[DFT-PBEsol] interfacial C in the Ir(111)/Ta-TaN(0001) coincidence interface (Ta-terminated TaN, WC structure type), 1.02 nm² of interface per solute atom, surface cell ratio 16:13, relative rotation 13.9°, residual TaN strain 2.7% / 2.7% (remark: the same calculation in r2SCAN missed its lab check; an idealized interface, with no sites tried inside the TaN; the conductor would break within itself first): change in Griffith work of interfacial separation per solute atom (Rice-Wang, negative if embrittling), solute on the iridium fracture surface = -0.10 eV
[DFT-r2SCAN] Mg substituting for Al at the Σ5 (310)[001] symmetric tilt grain boundary in CsCl-type NiAl, one solute atom per 0.78 nm² (remark: not checked against measurements; the host has moments that may be an artifact): ΔW_sep per solute atom (Rice-Wang), solute at the most stable site of either fracture surface, negative for embrittlement = -0.64 eV, change in work of separation per unit area (solute at its most stable site on either fracture surface) = -0.13 J/m2, ΔE_seg,surf vs substitutional site in bulk NiAl, most stable site on either fracture surface, negative if bound = -1.02 eV
[DFT-r2SCAN] substitutional P on Al sites at the RuAl(110)/3C-SiC(111) interface (Si-terminated SiC), 1.64 nm² of interface per solute atom, surface cell ratio 13:20, relative rotation 16.1°, residual SiC strain 0.8% / -1.3% (remark: this method missed its lab check; an idealized interface, with no sites tried inside the SiC; the host has moments that may be an artifact): change in ideal work of separation per segregant atom, Rice-Wang thermodynamic model, segregant on the RuAl fracture surface (negative if embrittling) = -0.16 eV, solute-induced change in the work of separation per unit area, with the solute left on the RuAl fracture surface = -0.02 J/m2
[DFT-r2SCAN] Ni substituting for Al at the Σ5 (210)[001] symmetric tilt grain boundary in L1_2-Al₃Sc, 1 solute atom per 1.12 nm² (remark: not checked against measurements): solute-induced change in the work of separation per solute atom in the Rice-Wang model, solute staying where cleavage leaves it (negative = embrittling) = 1.25 eV, change in ideal work of separation per area, solute remaining where cleavage leaves it = 0.18 J/m2, FS segregation energy of the solute from a substitutional site in bulk Al₃Sc, solute remaining at the site exposed by cleavage (negative = bound) = 0.29 eV